Computed values

r2SCAN+rVV10 gives GaMo$_4$Te$_8$ (space group F$\bar{4}$3m, No. 216) an average electron effective mass of 8.00 m_e.